Computed values

The Al-H pair (Al_{Hf}–H_{i}) in HZO (space group #7) (polar orthorhombic phase, Hf and Zr in alternate (001) planes, charge -1, spin 1/2, about C1 symmetry, nucleus: H with 1 O at 0.98 Å and 1 Zr at 2.46 Å, part of the defect, 3.0 Å from the atom with the most spin) was studied in PBEsol on HSE06 geometries (remark: this charge is never the stable one), where its isotropic hyperfine constant a of the ¹H nucleus equals 2.24 MHz, its T(¹H) (A∥ = A_iso + 2T) equals 1.18 MHz and its net spin within the atom's Voronoi cell equals 0.002 electrons.
The ligand transfer F* + SiHCl(CH3)2 → Cl* + SiHF(CH3)2, which hands Cl to a top Si atom (originally bonded to 3 N and 1 F) on β-Si3N4(0001) with F and NH coverages of 6.0 and 6.0 nm⁻², respectively (surface unit cell of 1.50 nm²) was studied in r2SCAN+rVV10, where its Bader charge of the reacting F atom at the transition state equals -0.94 e and its Bader charge of the reacting Cl atom at the transition state equals -0.74 e.
Within ωB97X-D3(BJ), the product complex of the gas-phase reaction Al(CH3CH(CH3)O)(CH3)2 + Si(NH2)(OSiH3)3 → Al(CH3CH(CH3)O)(CH3)(NH2) + Si(CH3)(OSiH3)3 (singlet; second reactant: a molecular model of an amino group on oxide; surface modeled: silicon oxynitride) is found to have a r(Si–C) for the bond made in the reaction of 1.84 Å and a Mayer bond order (MBO) of the Si–C bond created during the reaction of 1.22.
The band of the rock of CH3 bonded to Al (2 modes per cell) at the reacting site before the step AlMe2* → AlMe* + Me* (earlier: AlMe3 monomer dissociates at its bond to Me) on pristine Ru(0001) (1.0 nm² supercell) was studied in PBEsol (remark: such values missed their lab check in r2SCAN+rVV10; one Me had left the Al atom beforehand, which the equation doesn't show; other bonds also changed, which the equation doesn't show), where its intensity-weighted mean harmonic frequency equals 602 1/cm.
Within LC-ωPBE-D3(BJ)/SMD//B3LYP-D4, the aqueous cleavage of the Ti-O bond of Ti(OH)3-OTi(OH)3 (a cluster model of TiO2) by acid hydrolysis with H3O⁺ (1 further explicit water, etchant at 1 mol/L, hydrolysis) (remark: this method missed its lab check; includes the metal's uptake of water; the metal may hold too few waters; with so few waters the separated reactants lie too high, so the etchant seems too reactive; forms with a further bridge, which can be much lower, were left out) is found to have a ΔG of the reactant complex vs. separated reactants (25 °C) of -21.8 kJ/mol, an activation free energy ΔG‡ for breaking the Ti-O bond at 25 °C (referenced to infinitely separated reactants) of 22.8 kJ/mol and a G_rel of the product complex (25 °C, reference: infinitely separated reactants) of 11.8 kJ/mol.
a missing O atom with added Cl near the SiO2/Si(001) interface (model 2) (depth in Si = 0.8 Å, relative to interface 1) was studied in HSE06 (remark: one site in one model; the passivant doesn't stay bonded at the defect), where its integrated spin density in charge state -1 equals 0.00 Bohr magnetons and its IAO charge on the chlorine atom (q = -1) equals -0.52 e.
The band of the bend of CH bonded to two C and Ir (mixed with the C-C stretch of CH bonded to two C and Ir; the highest in wavenumber of 6 such; one mode per cell) at the reacting site after the step RuCp2 → Ru(C5H5)* + C5H5* on Ir(111), with a quarter layer of O in fcc hollows (2×2) (1.0 nm² supercell) was studied in PBEsol (remark: such values missed their lab check in r2SCAN+rVV10; the product may have lower forms), where its band position (harmonic approximation) equals 1334 1/cm.
N vacancy close to the GaN(1-100)/SiO2 interface (z = 0.5 Å into GaN, with z = 0 at interface 1) was studied in HSE06 (remark: one site in one model; one charge is only metastable; this method missed its lab check), where its Fermi level position above the GaN VBM where the stable charge state changes between -1 and -2 equals 4.13 eV and its Fermi level position above the GaN VBM where the stable charge state changes between -2 and -3 equals 4.66 eV.
CuAl2 (θ phase) (211) twin boundary with Zn on Al sites (one solute per 0.74 nm² of GB, occupying the Al site that is most compressed) was studied in r2SCAN (remark: not checked against measurements), where its ΔE_seg from a substitutional site in bulk CuAl2 (negative = attractive) equals -0.21 eV.
Within HSE06 on r2SCAN geometries, an O atom (bonded to 2 Ga and 1 Zn; 3.11 Å from the defect) at an O vacancy holding one H (charge +1; as H on metal; the missing O was bonded to 2 Ga and 1 Zn; nearest metals Ga at 2.1 Å, Zn at 2.4 Å, Ga at 2.5 Å, Ga at 2.6 Å and Zn at 3.2 Å) in amorphous Ga-Zn-O with Ga:Zn = 2:1 (remark: such values missed their lab check; a learned potential made the glass) is found to have a C_Q (e²qQ/h) of ¹⁷O of 5.54 MHz.
Within r2SCAN+rVV10, the band of the symmetric Hf-N stretch of NH2 bonded to Hf (one mode per cell) at the reacting site after the step N-H* + N-Hf(NH2)3* → (N)2Hf(NH2)2* + NH3 (earlier: HfCl4 binds at N-H and loses Cl as HCl, then NH3 replaces the grafted group's Cl with NH2, releasing HCl (three times)) on AlN(10-10) with 1 ML NH2 atop surface Al and 1 ML H atop surface N (one per site) (0.9 nm² supercell) (remark: the product may have lower forms; less sure, as it couples to atoms that were held) is found to have a participation of the named motion in the band of 54 %.
Ti on the Cd site in zinc-blende cadmium telluride (total magnetic moment 1 μB for q = +1 and 2 μB for q = 0) was studied in DD-r2SCAN, where its generalised configuration coordinate offset ΔQ between the +1 and 0 charge states equals 3.08 amu^½ Å and its largest atomic displacement between the +1 and 0 charge states equals 0.10 Å.
the gas-phase protolysis Rh(C2H4)2Cp + CH3C(O)OH → Rh(CH3C(O)O)(C2H4)2 + CpH was studied in transition-state theory with Eckart tunneling on ωB97M-V//ωB97X-D3(BJ) (remark: this method missed its lab check on rates; part of the path wasn't followed, so the barrier may be higher), where its common logarithm of the limiting high-pressure reaction probability per collision at 100 °C equals -21.6, its common logarithm of the limiting high-pressure reaction probability per collision at 200 °C equals -18.5, its common logarithm of the limiting high-pressure reaction probability per collision at 300 °C equals -16.4 and its common logarithm of the limiting high-pressure reaction probability per collision at 400 °C equals -14.9.
The B-F pair (B_{Si}–F_{i}) in zinc-blende SiGe (space group #216) (an ordered alloy, charge -1, spin 1/2, about C3v symmetry, nucleus: Si with 4 Ge at 2.40 to 2.41 Å, 3.83 Å from the atom with the most spin, mean of 3 alike) was studied in PBEsol on HSE06 geometries (remark: this charge is never the stable one; probably depends on the cell's size), where its net spin within the atom's Voronoi cell equals 0.007 electrons.
Within r2SCAN ΔSCF, the Ga-La pair (Ga_{Al}–La_{Al}) in α-alumina (space group #167) (charge -2, atom: Al with 6 O at 1.86 to 1.96 Å, 2.9 Å from the defect) (remark: such values missed their lab check, which had only other elements) is found to have a ΔEB(Al 2p) relative to the perfect crystal of -1.11 eV, an initial-state component of the aluminum 2p XPS chemical shift, referenced to the defect-free host of -1.05 eV and a screening contribution to the Al 2p binding-energy shift with respect to the pristine crystal of -0.06 eV.
Within r2SCAN, Ni at the Σ5 (210)[001] symmetric tilt grain boundary in fcc Al (most stable interstitial site, one solute atom per 0.89 nm²) (remark: this method missed its lab check; may depend on the cell's size) is found to have an energy change on moving the solute from a substitutional site in bulk Al to the segregation site of -0.99 eV.